r2SCAN gives a (001)-oriented film of RuLa5Te4 (~10 Å thick, indexed on the ordered crystal's axes, outermost Ru replaced by Fe) a DOS within ~0.2 eV of EF of 0.612 states/eV per atom.
r2SCAN gives Mo2VTi2 (0001) (#166) (13.5-Å-thick slab) a DOS within ~0.2 eV of EF of 1.173 states/eV per atom.